According to DFT (r2SCAN), K3Ho(PO4)2 (P21/m) has a vibrational free energy at 50 K of 76 meV per atom, a vibrational free energy at 100 K of 74 meV per atom, a vibrational free energy at 200 K of 63 meV per atom, a vibrational free energy at 298 K of 44 meV per atom, a vibrational free energy at 600 K of -47 meV per atom and a vibrational free energy at 1000 K of -220 meV per atom.
At the DFT (r2SCAN) level, RuMgSbO6 (No. 102) shows a vibrational free energy at 50 K of 75 meV per atom, a vibrational free energy at 100 K of 74 meV per atom, a vibrational free energy at 200 K of 68 meV per atom, a vibrational free energy at 298 K of 55 meV per atom, a vibrational free energy at 600 K of -19 meV per atom and a vibrational free energy at 1000 K of -171 meV per atom.
At the DFT (r2SCAN) level, AuInS (P21/c) shows a vibrational free energy at 50 K of 28 meV per atom, a vibrational free energy at 100 K of 22 meV per atom, a vibrational free energy at 200 K of -2 meV per atom, a vibrational free energy at 298 K of -37 meV per atom, a vibrational free energy at 600 K of -186 meV per atom and a vibrational free energy at 1000 K of -443 meV per atom.
According to r2SCAN+rVV10, Rb4OBr2 (No. 139) has a vibrational free energy at 50 K of 14 meV per atom, a vibrational free energy at 100 K of 3 meV per atom, a vibrational free energy at 200 K of -34 meV per atom, a vibrational free energy at 298 K of -83 meV per atom, a vibrational free energy at 600 K of -277 meV per atom and a vibrational free energy at 1000 K of -594 meV per atom.
At the DFT (r2SCAN) level, K3(SeO4)F (I4/mcm) shows a vibrational free energy at 50 K of 52 meV per atom, a vibrational free energy at 100 K of 48 meV per atom, a vibrational free energy at 200 K of 30 meV per atom, a vibrational free energy at 298 K of 3 meV per atom, a vibrational free energy at 600 K of -117 meV per atom and a vibrational free energy at 1000 K of -333 meV per atom.
At the DFT (r2SCAN) level, La2Si3O9 (No. 176) shows a vibrational free energy at 50 K of 84 meV per atom, a vibrational free energy at 100 K of 83 meV per atom, a vibrational free energy at 200 K of 74 meV per atom, a vibrational free energy at 298 K of 58 meV per atom, a vibrational free energy at 600 K of -21 meV per atom and a vibrational free energy at 1000 K of -179 meV per atom.
At the r2SCAN+U level, IrCoAgF6 (No. 163) shows a vibrational free energy at 50 K of 48 meV per atom, a vibrational free energy at 100 K of 44 meV per atom, a vibrational free energy at 200 K of 29 meV per atom, a vibrational free energy at 298 K of 5 meV per atom, a vibrational free energy at 600 K of -109 meV per atom and a vibrational free energy at 1000 K of -317 meV per atom.
At the DFT (r2SCAN) level, Zr2CoS4 (No. 8) shows a vibrational free energy at 50 K of 42 meV per atom, a vibrational free energy at 100 K of 39 meV per atom, a vibrational free energy at 200 K of 26 meV per atom, a vibrational free energy at 298 K of 2 meV per atom, a vibrational free energy at 600 K of -111 meV per atom and a vibrational free energy at 1000 K of -319 meV per atom.
According to DFT (r2SCAN), YRbS4 (No. 125) has a vibrational free energy at 50 K of 36 meV per atom, a vibrational free energy at 100 K of 32 meV per atom, a vibrational free energy at 200 K of 14 meV per atom, a vibrational free energy at 298 K of -14 meV per atom, a vibrational free energy at 600 K of -143 meV per atom and a vibrational free energy at 1000 K of -372 meV per atom.
At the r2SCAN+rVV10 level, xenon tetrafluoride (XeF4) (No. 14) shows a vibrational free energy at 50 K of 44 meV per atom, a vibrational free energy at 100 K of 40 meV per atom, a vibrational free energy at 200 K of 21 meV per atom, a vibrational free energy at 298 K of -7 meV per atom, a vibrational free energy at 600 K of -132 meV per atom and a vibrational free energy at 1000 K of -356 meV per atom.
At the DFT (r2SCAN) level, manganese(II) hexacyanoruthenate(II) (Mn2Ru(CN)6) (No. 162) shows a vibrational free energy at 50 K of 102 meV per atom, a vibrational free energy at 100 K of 101 meV per atom, a vibrational free energy at 200 K of 92 meV per atom, a vibrational free energy at 298 K of 76 meV per atom, a vibrational free energy at 600 K of -5 meV per atom and a vibrational free energy at 1000 K of -164 meV per atom.
At the DFT (r2SCAN) level, Sn2Ru3Nb2 (No. 160) shows a vibrational free energy at 50 K of 32 meV per atom, a vibrational free energy at 100 K of 30 meV per atom, a vibrational free energy at 200 K of 13 meV per atom, a vibrational free energy at 298 K of -14 meV per atom, a vibrational free energy at 600 K of -141 meV per atom and a vibrational free energy at 1000 K of -368 meV per atom.
At the r2SCAN+rVV10 level, BiAgBa2 (No. 225) shows a vibrational free energy at 50 K of 9 meV per atom, a vibrational free energy at 100 K of -3 meV per atom, a vibrational free energy at 200 K of -44 meV per atom, a vibrational free energy at 298 K of -96 meV per atom, a vibrational free energy at 600 K of -303 meV per atom and a vibrational free energy at 1000 K of -637 meV per atom.
At the r2SCAN+rVV10 level, 4H-tin(IV) selenide shows a vibrational free energy at 50 K of 25 meV per atom, a vibrational free energy at 100 K of 20 meV per atom, a vibrational free energy at 200 K of -4 meV per atom, a vibrational free energy at 298 K of -38 meV per atom, a vibrational free energy at 600 K of -187 meV per atom and a vibrational free energy at 1000 K of -445 meV per atom.
At the r2SCAN+rVV10 level, C4H6O7Sr (P21) shows a vibrational free energy at 50 K of 180 meV per atom, a vibrational free energy at 100 K of 179 meV per atom, a vibrational free energy at 200 K of 172 meV per atom, a vibrational free energy at 298 K of 161 meV per atom, a vibrational free energy at 600 K of 103 meV per atom and a vibrational free energy at 1000 K of -15 meV per atom.
According to DFT (r2SCAN), AlKAs2O7 (No. 2) has a vibrational free energy at 50 K of 77 meV per atom, a vibrational free energy at 100 K of 75 meV per atom, a vibrational free energy at 200 K of 66 meV per atom, a vibrational free energy at 298 K of 50 meV per atom, a vibrational free energy at 600 K of -33 meV per atom and a vibrational free energy at 1000 K of -196 meV per atom.
According to DFT (r2SCAN), gallium sesquisulfide (Ga2S3) (No. 44) has a vibrational free energy at 50 K of 42 meV per atom, a vibrational free energy at 100 K of 39 meV per atom, a vibrational free energy at 200 K of 24 meV per atom, a vibrational free energy at 298 K of 0.0 meV per atom, a vibrational free energy at 600 K of -116 meV per atom and a vibrational free energy at 1000 K of -329 meV per atom.
According to DFT (r2SCAN), SnNb3S6 (P63/mcm) has a vibrational free energy at 50 K of 45 meV per atom, a vibrational free energy at 100 K of 42 meV per atom, a vibrational free energy at 200 K of 29 meV per atom, a vibrational free energy at 298 K of 7 meV per atom, a vibrational free energy at 600 K of -103 meV per atom and a vibrational free energy at 1000 K of -306 meV per atom.
According to r2SCAN+rVV10, CuAu-I ordered GaInAs2 (No. 115) has a vibrational free energy at 50 K of 30 meV per atom, a vibrational free energy at 100 K of 25 meV per atom, a vibrational free energy at 200 K of 4 meV per atom, a vibrational free energy at 298 K of -28 meV per atom, a vibrational free energy at 600 K of -167 meV per atom and a vibrational free energy at 1000 K of -412 meV per atom.
At the r2SCAN+U level, TiNbO4 (C2/m) shows a vibrational free energy at 50 K of 69 meV per atom, a vibrational free energy at 100 K of 68 meV per atom, a vibrational free energy at 200 K of 60 meV per atom, a vibrational free energy at 298 K of 45 meV per atom, a vibrational free energy at 600 K of -36 meV per atom and a vibrational free energy at 1000 K of -198 meV per atom.
According to r2SCAN+rVV10, GdKTe2 (No. 166) has a vibrational free energy at 50 K of 17 meV per atom, a vibrational free energy at 100 K of 10 meV per atom, a vibrational free energy at 200 K of -20 meV per atom, a vibrational free energy at 298 K of -61 meV per atom, a vibrational free energy at 600 K of -232 meV per atom and a vibrational free energy at 1000 K of -520 meV per atom.
According to r2SCAN+rVV10, BiAsSe (Pnma) has a vibrational free energy at 50 K of 20 meV per atom, a vibrational free energy at 100 K of 13 meV per atom, a vibrational free energy at 200 K of -15 meV per atom, a vibrational free energy at 298 K of -55 meV per atom, a vibrational free energy at 600 K of -220 meV per atom and a vibrational free energy at 1000 K of -500 meV per atom.
According to DFT (r2SCAN), AuMgCa (No. 62) has a vibrational free energy at 50 K of 25 meV per atom, a vibrational free energy at 100 K of 20 meV per atom, a vibrational free energy at 200 K of -4 meV per atom, a vibrational free energy at 298 K of -39 meV per atom, a vibrational free energy at 600 K of -189 meV per atom and a vibrational free energy at 1000 K of -448 meV per atom.
At the DFT (r2SCAN) level, MnP-type palladium monosilicide shows a vibrational free energy at 50 K of 38 meV per atom, a vibrational free energy at 100 K of 36 meV per atom, a vibrational free energy at 200 K of 21 meV per atom, a vibrational free energy at 298 K of -5 meV per atom, a vibrational free energy at 600 K of -123 meV per atom and a vibrational free energy at 1000 K of -340 meV per atom.